## monoclinic tin sesquisulfide [P2_1/m, monoclinic], sheet, 2 ML
r2SCAN+rVV10 results
cleaving energy: 0.34 J m⁻²

## HfNb2Te6 [C2/m], sheet, 2 layers
r2SCAN+D3(BJ) results
cleaving energy: 0.20 J m⁻²

## monoclinic Nb1 S2 Te2 W1 [Cm, monoclinic], sheet, 2 ML
rVV10 results
cleaving energy: 0.53 J m⁻²

## AgCoCl3 [Cmc21], sheet, 1 layer
rVV10 results
remark: not the ground state
cleaving energy: 0.27 J m⁻²

## triclinic Cd1 H3 I3 S1 [P1, triclinic], sheet, 1 layer thick
rVV10 results
cleaving energy: 0.21 J m⁻²

## monoclinic Br2 Cl1 In1 [C2, monoclinic], sheet, 3 ML
rVV10 results
cleaving energy: 0.24 J m⁻²

## Ag2CdP2S6 [C2/c], sheet, 1 layer
r2SCAN+D3(BJ) results
cleaving energy: 0.35 J m⁻²

## BiIn2SbTe6 [Pm], sheet, 2 layers
r2SCAN+D3(BJ) results
cleaving energy: 0.34 J m⁻²

## monoclinic Co2 Pd1 Se12 Ta4 [C2/m, monoclinic], sheet, 1 layer thick
PET-OMat-S+D3(BJ) (machine-learned potential) results
cleaving energy: 0.49 J m⁻²

## trigonal At2 C1 Lu2 [P-3m1, trigonal], sheet, 1 layer thick
r2SCAN+D3(BJ) results
cleaving energy: 0.32 J m⁻²

## trigonal F2 O6 P2 Sn1 [P-3, trigonal], sheet, 2 ML
r2SCAN+D3(BJ) results
cleaving energy: 0.21 J m⁻²

## monoclinic ordered SnMoS2.5Se1.5 [Cm, monoclinic], sheet, 1 layer thick
PET-MAD-S 1.6+D3(BJ) (machine-learned potential) results
cleaving energy: 0.36 J m⁻²